compound & system & theory & remark & result \\
\hline
the reaction Rh(CH3C(O)CHC(CH2)O)(acac)* → Rh(acac)* + CH3C(O)CHC(CH2)O* on Rh(100) & acac: acetylacetonate & rev-vdW-DF2 & this method puts whole depositions too far uphill & ΔE of reaction with adsorbates at infinite separation -0.23 eV \\
bond scission of adsorbed MoO$_2$I$_2$ that gives MoO$_2$I* and I* on molybdenum (111) & - & RPBE//rev-vdW-DF2 & this method puts whole depositions too far uphill; a bond is so stretched that an adsorbate may be little more than its pieces; a pose with a barely broken bond is lower & ΔE of reaction with adsorbates at infinite separation -0.24 eV \\
Zr$_2$Al$_2$O$_7$ (amorphous) & reaction Zr-O + H2 → Zr-H + H-O of one molecule with one Zr-O bond, one reaction site selected for a low transition state, bond length 2.12 Å, 6 O on the attacked Zr, 2 Al and 1 Zr on the leaving O, angles to that bond at O of 108° and 130° & rev-vdW-DF2 on r2SCAN+rVV10 geometries & the same calculation in r2SCAN+rVV10 missed its lab check on reaction energies; a learned potential made the glass; other bonds change too; the search is unsure in glasses with a metal; the attacked bond doesn't fully break & ΔE$_r$ with respect to the isolated gas molecule and the empty glass host (exothermic if < 0) 1.13 eV \\
reaction AlH2(Me-amd)* → AlH(Me-amd)* + H* on Al/Cu-terminated η2-CuAl(001) (axes b < c < a) & Me-amd: N,N'-dimethylacetamidinate & rev-vdW-DF2 & this method puts whole depositions too far uphill & ΔE of reaction with adsorbates at infinite separation -0.20 eV \\
the reaction Al(hfac)I* → Al(hfac)* + I* on Al/Cu-terminated θ-CuAl2(101) & hfac: hexafluoroacetylacetonate & RPBE//rev-vdW-DF2 & this method puts whole depositions too far uphill & ΔE of reaction with adsorbates at infinite separation 0.05 eV \\
SiH$_4$* dissociation to SiH$_3$* + H* on the (111) face of Si-terminated CoSi$_2$ carrying 0.7 diisopropyl-diazabutadiene per nm² & 1.49 nm² cell, iPr-dad: 1,4-diisopropyl-1,4-diazabutadiene & rev-vdW-DF2 & not checked against measurements & ΔE of reaction with adsorbates at infinite separation -1.05 eV \\
reaction MoHCp2* → MoCp2* + H* on Si-terminated hexagonal MoSi2(10-11) & - & RPBE//rev-vdW-DF2 & this method puts whole depositions too far uphill; the surface itself rearranges & ΔE of reaction with adsorbates at infinite separation -0.72 eV \\
porous organosilica glass (SiCOH) with Me/Si = 2/3 (simulation cell: Si$_{27}$C$_{18}$O$_{45}$H$_{54}$) & reaction Si-O + H2S → Si-SH + H-O of one molecule with one Si-O bond, for one reaction site picked to give a low-energy product, where O joining 2 Si at 151° is displaced from Si bonded to 3 O and 1 C, breaking a 1.63 Å bond & r2SCAN+rVV10 & this method missed its lab check on reaction energies; the glass is a bond-switching model & ΔE$_r$ with respect to the isolated gas molecule and the empty glass host (exothermic if < 0) 0.17 eV \\
reaction Ni(CH2CHCH2)(Cp)* + H* → Ni(CH2CHCH2)* + CpH* on Al-terminated Ni2Al3(10-11) & - & RPBE//rev-vdW-DF2 & this method puts whole depositions too far uphill & ΔE of reaction with adsorbates at infinite separation -2.28 eV \\
reaction TiCpNCl3* → TiCpCl3* + N* on N/Ti-terminated TiN(100) & - & optB88-vdW//rev-vdW-DF2 & this method puts whole depositions too far uphill; an adsorbed state has a lower form, perhaps behind a barrier & ΔE of reaction with adsorbates at infinite separation 2.52 eV \\
H-covered GaN(0001), with one Sc atom in the nearest like top site that isn't bonded to the site & reaction H* + H* → H2(g) (recombinative desorption) at two neighbouring top atoms (Ga-H and Ga-H), H on three top atoms in four, 1.05 nm² cell & RPBE//r2SCAN+rVV10 & not checked against measurements; the initial surface has a lower form & reaction energy to the separated products 0.97 eV; surface reaction energy excluding product desorption 2.00 eV \\
Cl loss from SiBrCl$_3$* to give SiBrCl$_2$* and Cl* on the Si-terminated (210) facet of HfSi (axis convention b < c < a) & - & rev-vdW-DF2 & not checked against measurements & ΔE of reaction with adsorbates at infinite separation -2.29 eV \\
otherwise H-terminated Ge(001)-(2×1) & reaction SnCl2(g) → SnCl2* (addition to dangling bonds; the Sn atom bridges the two sites) at the two atoms of one dimer (bare Ge and bare Ge), surface cell area 2.56 nm² & RPBE//r2SCAN+rVV10 & not checked against measurements & E(product) − E(separated reactants) -0.33 eV \\
the reaction Zn(C2H5)2* → Zn(C2H5)* + C2H5* on Ni(111) & - & r2SCAN+rVV10//rev-vdW-DF2 & this method puts whole depositions too far uphill & ΔE of reaction with adsorbates at infinite separation -0.80 eV \\
otherwise H-terminated InN(0001) & reaction CH3* + H* → CH2* + H2(g) (elimination from an adsorbed fragment; the group's H leaves with the other site's H) at two neighbouring top atoms (In-CH3 and In-H), 75% H coverage of the top-layer atoms, lateral cell area 1.30 nm² & r2SCAN+rVV10 & not checked against measurements & reaction energy to the separated products 1.58 eV; reaction energy including product desorption, at the best site found 1.53 eV; surface reaction energy excluding product desorption 1.45 eV; E$_{des}$ of the gaseous product 0.13 eV \\
SiHCl$_2$* → SiHCl* + Cl* on Si/Ti-terminated Ti$_5$Si$_3$(0001) & - & r2SCAN+rVV10//rev-vdW-DF2 & not checked against measurements; run without spin, with rev-vdW-DF2's change with spin added; the program warned about an electronic state & ΔE of reaction with adsorbates at infinite separation -1.31 eV \\
amorphous Si$_2$N$_2$O with surface concentrations [NH$_2$] = 1.7 nm⁻², [OH] = 3.4 nm⁻² and [NH] = 3.4 nm⁻² & etch step (*N)(*O)2Si(NH2) + HCl(g) → (*O)2SiCl(NH2) + *NH (HCl breaking the Si-N back bond), cleavage of the 1.72 Å bond of the Si initially coordinated by O at 1.63 and 1.64 Å and N at 1.71 and 1.72 Å, cell area 1.18 nm² & RPBE//r2SCAN+rVV10 & not checked against measurements; its edge-sharing tetrahedra may be unusually reactive; one patch of a glass that a learned potential made; one site of one small amorphous model; the surface is metastable, as it has a lower form & energy change on forming the product from the separated reactants 0.63 eV \\
a-SiO$_2$ (normal density, bond-switching model) & reaction Si-O + HCl → Si-Cl + H-O of one molecule with one Si-O bond, at a typical Si–O–Si linkage of 146°, breaking bond 1.61 Å, target Si bonded to 4 O, leaving O to 2 Si & r2SCAN on r2SCAN+rVV10 geometries & the same calculation in r2SCAN+rVV10 missed its lab check on reaction energies; the glass is a bond-switching model; the attacked bond doesn't fully break & ΔE$_r$ with respect to the isolated gas molecule and the empty glass host (exothermic if < 0) 1.46 eV \\
surface reaction SiH$_2$Cl$_2$(ads) → SiHCl$_2$(ads) + H(ads) on Ni/Si-terminated NiSi(111) initially covered with PF$_3$ at 2.6 per nm² & 1.16 nm² surface supercell & optB88-vdW//rev-vdW-DF2 & not checked against measurements & ΔE of reaction with adsorbates at infinite separation -1.28 eV \\
AlH(CH$_3$)$_2$* dissociation to AlH(CH$_3$)* and CH$_3$* on Al-precovered, Al-terminated Al$_3$Ta(110) (17.2 added atoms/nm²) & 1.4 nm² surface supercell & rev-vdW-DF2 & this method puts whole depositions too far uphill; the surface itself rearranges & ΔE of reaction with adsorbates at infinite separation 0.19 eV \\
surface reaction NH$_3$(ads) → NH$_2$(ads) + H(ads) on Al/Ni-terminated NiAl(110) initially covered with NH at 6.4 per nm² & 0.94 nm² surface supercell & rev-vdW-DF2 & not checked against measurements; the surface itself rearranges & ΔE of reaction with adsorbates at infinite separation -0.24 eV \\
the reaction AlBrI3* → AlI3* + Br* on Al-terminated D023-ZrAl3(110) & - & r2SCAN+rVV10//rev-vdW-DF2 & this method puts whole depositions too far uphill & ΔE of reaction with adsorbates at infinite separation -1.20 eV \\
hydroxylated monoclinic ZrO$_2$(-111) with 4.5 bridging OH/nm² & reaction O-Zr(NMe2)3* + OH → O-Zr(NMe2)2(OH)* + NMe2 (ligand's substitution by a radical; following O-H* + Zr(NMe2)4 → O-Zr(NMe2)3* + HNMe2; the grafted Zr is bonded to two O of the surface), surface cell area 1.33 nm² & ωB97M-V//r2SCAN+rVV10 & not checked against measurements & reaction energy with both reactants and products at infinite separation -1.80 eV \\
La$_2$O$_3$ (amorphous) & reaction La-O + HCl → La-Cl + H-O of one molecule with one La-O bond, mean of representative bonds, n = 3 & r2SCAN on r2SCAN+rVV10 geometries & the same calculation in r2SCAN+rVV10 missed its lab check on reaction energies; a learned potential made the glass; the search is unsure in glasses with a metal; at some sites the attacked bond doesn't fully break; at some sites it includes a lasting rearrangement of the glass & ΔE$_r$ with respect to the isolated gas molecule and the empty glass host (exothermic if < 0) -1.30 eV \\
Si(110), with one H on each top Si atom & etch step (*Si)(*SiH)2Si• + HF(g) → (*Si)(*SiH)2SiF + H(g) (the dangling bond taking F from HF), 1.25 nm² cell & rev-vdW-DF2//r2SCAN+rVV10 & not checked against measurements & E$_{rxn}$ (non-interacting products minus non-interacting reactants) 0.29 eV \\
Ti(0001) bearing 0.8 terrace I per nm² & etch step *Ti + *I → TiI(g) (the Ti is an adatom, and takes I from the terrace), surface unit cell of 1.19 nm² & r2SCAN+rVV10 & not checked against measurements; r2SCAN+rVV10's magnetism here may be an artefact & reaction energy excluding product desorption -0.12 eV \\
CHCHCHCHCHC* → CHCCHCHCHC* + H* on Al/Ru-terminated RuAl(110) & - & rev-vdW-DF2 & not checked against measurements & ΔE of reaction with adsorbates at infinite separation -0.54 eV \\
unmodified (001) face of monoclinic-phase HfO$_2$ & etch step *HfF2 + HF(g) → *HfF2-F + H (on 1 O), where F is shared with Hf (HF splitting its H-F bond; once the site has reacted with 2 HF), surface unit cell of 1.06 nm² & HSE06-D3(BJ)//r2SCAN+rVV10 & not checked against measurements; the product is barely a minimum; the surface is metastable, as it has a lower form & energy of the product relative to the separated reactants -0.07 eV \\
HCOOH* → CHOH* + O* on acac-precovered Ir(211) (1.6 acac/nm²) & 1.82 nm² cell, acac: acetylacetonate & RPBE//rev-vdW-DF2 & not checked against measurements; the layer rearranges into a lower form than its reference; the layer has a lower arrangement that the search missed; the search may have missed a lower arrangement of the layer & ΔE of reaction with adsorbates at infinite separation -0.61 eV \\
hydrogen-free a-SiOC containing 9 at.% carbon (Si$_{42}$C$_{10}$O$_{64}$ cell) & reaction Si-O + HBr → Si-Br + H-O of one molecule with one Si-O bond, attack at the Si of one SiO3C1 unit, 1.66 Å bond taken as typical, leaving O shared by 2 Si with a bridging angle of 129° & r2SCAN+rVV10 & this method missed its lab check on reaction energies; the glass is a bond-switching model; the attacked bond doesn't fully break & ΔE$_r$ with respect to the isolated gas molecule and the empty glass host (exothermic if < 0) 1.57 eV \\
a-Si$_3$N$_4$ with 4.3 NH$_2$/nm² and 4.3 NH/nm² & etch step (*N)2(*NH)SiF + H2O(g) → (*N)2SiF(OH)···*NH2 (H2O adding across the Si-N back bond (to *NH)), reacting Si (pre-reaction bonds Si–F 1.61, Si–N 1.70/1.78/1.82 Å), 1.16 nm² slab cell & HSE06-D3(BJ)//r2SCAN+rVV10 & not checked against measurements; its edge-sharing tetrahedra may be unusually reactive; one patch of a glass that a learned potential made; one site of one small amorphous model; other bonds change too; the surface is metastable, as it has a lower form & energy change on forming the product from the separated reactants -2.35 eV \\
reaction MoH2(cyclo[CCHCHCHCH])(Cp)* → MoH2(Cp)* + cyclo[CCHCHCHCH]* on Mo/N-terminated β-Mo2N(001) & - & r2SCAN+rVV10//rev-vdW-DF2 & this method puts whole depositions too far uphill; an adsorbate's ring lies on the surface, and has nearly left its metal & ΔE of reaction with adsorbates at infinite separation -0.32 eV \\